According to r2SCAN+SOC, CsYCdBr6 (No. 149) has a formation energy of -1.91 eV per atom.